Simulation summary

compound, space group, case, functional, calculated energy band gap [eV], lab value
RbTl₂Bi, Fm-3m, "(001) biaxial strain, ε = +1.6%", TPSS, 0.0, -
InB₃N₄, P-6m2, -, rev-vdW-DF2, 0.0, -
Rb₅Cl₃Br₂, Immm, "(001) in-plane biaxial strain of +1%, no out-of-plane cell relaxation", optB88-vdW, 4.4, -
CoPt₃GeSi₃, Pm, -1.5% strain applied along the [100] axis, revPBE, 0.0, -
SiO₂, Imma, "(100) biaxial strain, ε = +0.8%", HSE06@PBE, 7.1, "unstrained SiO2 (amorphous, fused silica): band gap = 9.0 eV (298 K)"
Cd₂SSe, P4/mmm, -1.6% strain applied along the [001] axis, PBEsol+D3, 0.0, -
wurtzite GaN, -, -, HSE06, 3.0, "band gap = 3.44 eV (2H, direct)"
BC₂N, P222₁, -, PBE0, 4.1, "BC2N (phase not stated): band gap = 2.1 eV (indirect, high-resolution EELS)"
InF₃, Pm-3m, "(001) in-plane biaxial strain of -3.6%, no out-of-plane cell relaxation", HSE06@PBE, 6.4, unstrained InF3 (R-3c): band gap = 8.2 eV
CdZn₇S₆Te₂, P3m1, -, HSE06@PBE, 1.0, -
Ti3YN, Pm-3m, -, PBE, 0.0, -
TiO₂, P4₂/mnm, lattice parameters set to SnO₂ values, GW (G₀W₀@PBE), 2.5, "unstrained TiO2 (rutile, P42/mnm): band gap = 3.0 eV (bulk)"